With DFT (r2SCAN), we obtain for YZn₂O₆ [No. 162] a density of 4.904 g/cm³, a mean distance to the nearest neighbour of 1.980 Å, a lattice constant a of 4.986 Å, a lattice constant c of 4.964 Å and a mean distance from the Zn site to its 6 nearest neighbours of 1.941 Å.
With DFT (r2SCAN), we obtain for Mg₅Ru₄In [No. 123] a density of 6.517 g/cm³, a mean distance to the nearest neighbour of 2.716 Å, a lattice constant a of 3.331 Å, a lattice constant c of 14.71 Å and a mean distance from the Mg site to its first shell of neighbours of 2.868 Å.